Pd<sub>13</sub>B<sub>2</sub> (P-1, no. 2), (120) surface plane by r²SCAN -> surface energy 1.64 J/m2
Y27PN26 (Fm-3m) by r2SCANh -> density ρ 5.77 g/cm^3, ΔE vs. competing phases 40 meV per atom